DFT results

An In atom (neighbours O at 2.10, 2.15, 2.15, 2.16 and 2.28 Å; nearest metal Ga at 3.01 Å; 2.02 Å from the defect) at an O vacancy (charge +1; the missing O was bonded to 2 In and 2 Ga; nearest metals Ga at 1.7 Å, In at 2.0 Å, In at 2.4 Å, Ga at 2.5 Å and Ga at 3.4 Å) in amorphous In-Ga oxide (In:Ga = 1:2) was studied in r2SCAN (remark: a learned potential made the glass; this form is never the stable one in HSE06), where its site-projected s spin magnetisation (PAW sphere) equals 0.038 electrons, its p-orbital spin population in the atom's PAW sphere equals 0.041 electrons and its d spin density integrated over the atom's PAW sphere equals 0.016 electrons. An In atom (neighbours O at 2.10, 2.13, 2.15, 2.20 and 2.33 Å; nearest metal Ga at 3.14 Å; 2.56 Å from the defect) at an O vacancy (charge +1; the missing O was bonded to 2 In and 1 Ga; nearest metals Ga at 1.6 Å, In at 2.5 Å, In at 2.6 Å, Zn at 2.9 Å and Ga at 2.9 Å) in amorphous In-Ga-Zn oxide (In:Ga:Zn = 2:3:1) was studied in HSE06 on r²SCAN geometries (remark: a learned potential made the glass; this form is never the stable one in HSE06), where its site-projected s spin magnetisation (PAW sphere) equals 0.024 electrons, its p-orbital spin population in the atom's PAW sphere equals 0.021 electrons and its d spin density integrated over the atom's PAW sphere equals 0.010 electrons. Within LAK on r²SCAN geometries, a Ga atom (neighbours O at 1.83, 1.85 and 1.90 Å; nearest metal Ga at 3.10 Å; 1.89 Å from the defect) with the most spin in its sphere at an O vacancy (charge +1; the missing O was bonded to 3 Ga; nearest metals Ga at 1.9 Å, Ga at 1.9 Å, Ga at 2.1 Å, Ga at 3.5 Å and Ga at 3.6 Å) in amorphous 1:3:2 indium-gallium-zinc oxide (remark: a learned potential made the glass; this form is never the stable one in HSE06) is found to have a site-projected s spin magnetisation (PAW sphere) of 0.154 electrons, a p-orbital spin population in the atom's PAW sphere of 0.122 electrons and a d spin density integrated over the atom's PAW sphere of -0.002 electrons. An In atom (neighbours O at 2.15, 2.26, 2.30 and 2.31 Å; nearest metal Zn at 3.13 Å; 3.27 Å from the defect) with the most spin in its sphere at an O vacancy holding one H (charge 0; as H on metal; the missing O was bonded to 2 In and 1 Ga; nearest metals Ga at 1.7 Å, In at 2.3 Å, In at 3.3 Å, Ga at 3.5 Å and Zn at 3.7 Å) in amorphous InGaZnO4 quenched at 270 K/ps was studied in LAK on r²SCAN geometries (remark: a learned potential made the glass; this form is never the stable one in HSE06), where its site-projected s spin magnetisation (PAW sphere) equals 0.233 electrons, its p-orbital spin population in the atom's PAW sphere equals 0.085 electrons and its d spin density integrated over the atom's PAW sphere equals -0.006 electrons. An In atom (neighbours O at 2.03, 2.09, 2.13, 2.16 and 2.23 Å; H at 2.03 Å; nearest metal In at 3.17 Å; 2.03 Å from the defect) at interstitial H (charge 0; as H on metal; nearest metals In at 2.0 Å, In at 2.1 Å, Zn at 3.1 Å, In at 3.2 Å and In at 3.5 Å) in amorphous indium zinc oxide with an atomic In:Zn ratio of 5:1 was studied in HSE06 on r²SCAN geometries (remark: a learned potential made the glass; the structure isn't a minimum in HSE06; this form is never the stable one in HSE06), where its site-projected s spin magnetisation (PAW sphere) equals -0.013 electrons, its p-orbital spin population in the atom's PAW sphere equals -0.005 electrons and its d spin density integrated over the atom's PAW sphere equals 0.021 electrons. Within HSE06 on r²SCAN geometries, an O atom (neighbours Zn at 1.99 Å (which has 4 O), In at 2.10 Å (5 O), In at 2.17 Å (6 O), In at 2.18 Å (5 O); 2.84 Å from the defect) at an O vacancy (charge +1; the missing O was bonded to 2 In and 1 Zn; nearest metals In at 2.0 Å, In at 2.1 Å, Zn at 2.3 Å, Zn at 2.9 Å and Ga at 3.6 Å) in amorphous 2:1:2 indium-gallium-zinc oxide (remark: a learned potential made the glass; it may ionize in a larger cell; this form is never the stable one in HSE06) is found to have a site-projected s spin magnetisation (PAW sphere) of 0.008 electrons and a p-orbital spin population in the atom's PAW sphere of 0.035 electrons. Within r2SCAN, a Ga atom (neighbours O at 1.83, 1.86, 1.87 and 1.91 Å; nearest metal Zn at 2.84 Å; 3.62 Å from the defect) at an O vacancy (charge +1; the missing O was bonded to 1 Ga and 2 Zn; nearest metals Zn at 1.6 Å, Ga at 1.8 Å, Zn at 2.4 Å, Ga at 3.2 Å and Zn at 3.4 Å) in amorphous Ga-Zn oxide (Ga:Zn = 1:2) (remark: a learned potential made the glass; this form is never the stable one in HSE06) is found to have a site-projected s spin magnetisation (PAW sphere) of -0.001 electrons, a p-orbital spin population in the atom's PAW sphere of -0.001 electrons and a d spin density integrated over the atom's PAW sphere of 0.000 electrons. An In atom (neighbours O at 2.06, 2.10, 2.13, 2.19 and 2.33 Å; nearest metal Ga at 3.03 Å; 4.63 Å from the defect) at an O vacancy (charge +1; the missing O was bonded to 1 In and 2 Ga; nearest metals Ga at 2.0 Å, In at 2.1 Å, Ga at 2.6 Å, Ga at 2.9 Å and In at 3.6 Å) in amorphous indium gallium oxide with an atomic In:Ga ratio of 2:1 was studied in r2SCAN (remark: a learned potential made the glass; the structure isn't a minimum in HSE06; it may ionize in a larger cell; this form is never the stable one in HSE06), where its site-projected s spin magnetisation (PAW sphere) equals 0.006 electrons, its p-orbital spin population in the atom's PAW sphere equals 0.001 electrons and its d spin density integrated over the atom's PAW sphere equals 0.000 electrons. A Zn atom (neighbours O at 1.84, 1.85 and 1.93 Å; nearest metal Zn at 2.78 Å; 4.46 Å from the defect) at an O vacancy (charge +1; the missing O was bonded to 5 Zn; nearest metals Zn at 2.2 Å, Zn at 2.2 Å, Zn at 2.3 Å, Zn at 2.4 Å and Zn at 2.7 Å) in amorphous gallium zinc oxide with an atomic Ga:Zn ratio of 1:5 was studied in LAK on r²SCAN geometries (remark: a learned potential made the glass; it may ionize in a larger cell; this form is never the stable one in HSE06), where its site-projected s spin magnetisation (PAW sphere) equals 0.003 electrons, its p-orbital spin population in the atom's PAW sphere equals 0.003 electrons and its d spin density integrated over the atom's PAW sphere equals 0.002 electrons. Within HSE06 on r²SCAN geometries, an O atom (neighbours Ga at 1.86 Å (which has 4 O), Ga at 1.93 Å (4 O), In at 2.15 Å (5 O); 2.95 Å from the defect) at an O vacancy holding one H (charge 0; as H on metal; the missing O was bonded to 1 In and 2 Ga; nearest metals In at 1.6 Å, Ga at 2.0 Å, Ga at 2.7 Å, Ga at 3.5 Å and In at 3.7 Å) in amorphous indium gallium oxide with an atomic In:Ga ratio of 1:1 (remark: a learned potential made the glass; this form is never the stable one in HSE06) is found to have a site-projected s spin magnetisation (PAW sphere) of 0.005 electrons and a p-orbital spin population in the atom's PAW sphere of 0.053 electrons. An O atom (neighbours Zn at 1.96 Å (which has 4 O), In at 2.08 Å (5 O), In at 2.11 Å (5 O); 2.92 Å from the defect) at an O vacancy (charge +1; the missing O was bonded to 3 In; nearest metals In at 1.5 Å, In at 1.9 Å, In at 3.4 Å, Zn at 3.5 Å and In at 3.5 Å) in amorphous indium zinc oxide with an atomic In:Zn ratio of 2:1 was studied in LAK on r²SCAN geometries (remark: a learned potential made the glass; it may ionize in a larger cell; this form is never the stable one in HSE06), where its site-projected s spin magnetisation (PAW sphere) equals 0.003 electrons and its p-orbital spin population in the atom's PAW sphere equals 0.037 electrons. Within HSE06 on r²SCAN geometries, a Ga atom (neighbours O at 1.82, 1.86 and 1.87 Å; nearest metal Zn at 2.63 Å; 1.84 Å from the defect) with the most spin in its sphere at an O vacancy (charge +1; the missing O was bonded to 2 In, 1 Ga and 1 Zn; nearest metals Ga at 1.8 Å, Zn at 2.0 Å, In at 2.5 Å, In at 3.0 Å and Ga at 3.5 Å) in amorphous 5:1:3 indium-gallium-zinc oxide (remark: a learned potential made the glass; this form is never the stable one in HSE06) is found to have a site-projected s spin magnetisation (PAW sphere) of 0.076 electrons, a p-orbital spin population in the atom's PAW sphere of 0.118 electrons and a d spin density integrated over the atom's PAW sphere of 0.010 electrons.